DFT (r2SCAN) run on Au20Co18Ge3 (I4/mmm) finished: ρ = 14.49 g/cm3, ΔE vs. competing phases = 36 meV/atom, atomisation energy per atom = 4.01 eV per atom, total density of states (TDOS) at E_F = 0.51 per eV per atom
DFT (r2SCAN) run on Ca2O3Th (P63/mmc) finished: ρ = 6.62 g/cm3, ΔE vs. competing phases = 200 meV/atom, atomisation energy per atom = 6.10 eV per atom, total density of states (TDOS) at E_F = 0.12 per eV per atom
DFT (r2SCAN) run on C4SbTlZr5 (R3m) finished: ρ = 7.68 g/cm3, ΔE vs. competing phases = 52 meV/atom, atomisation energy per atom = 6.60 eV per atom, total density of states (TDOS) at E_F = 0.24 per eV per atom
r2SCANh run on O47Sb16SeW8 (P1) finished: ρ = 6.71 g/cm3
DFT (r2SCAN) run on B3InZr2 (P-3m1) finished: ρ = 6.77 g/cm3, ΔE vs. competing phases = 66 meV/atom, atomisation energy per atom = 6.22 eV per atom, total density of states (TDOS) at E_F = 0.39 per eV per atom
DFT (r2SCAN) run on As30BaCsLa32 (P422) finished: ρ = 6.64 g/cm3, ΔE vs. competing phases = 311 meV/atom, atomisation energy per atom = 4.77 eV per atom, total density of states (TDOS) at E_F = 0.43 per eV per atom
DFT-PBEsol run on Hf2N3Y (P63mc) finished: ρ = 11.07 g/cm3, ΔE vs. competing phases = 23 meV/atom, total density of states (TDOS) at E_F = 0.14 per eV per atom
DFT (r2SCAN) run on P2Rh2Tm (I4/mmm) finished: ρ = 9.58 g/cm3, ΔE vs. competing phases = 73 meV/atom, total density of states (TDOS) at E_F = 0.39 per eV per atom